DFT results

| formula | symmetry | method | result |
|---|---|---|---|
| Hf2VMoSi2 | P-4m2 | r2SCAN meta-GGA | ρ 9.56 g/cc; formation energy ΔEcp relative to the most competing phases 17 meV atom⁻¹; cohesive energy Ec 6.14 eV per atom; D(EF) 0.32 per eV per atom |
| Ti13Ir4Pd15N6 | Pm-3m | DFT (PBEsol) | ρ 10.31 g/cc; D(EF) 0.50 per eV per atom |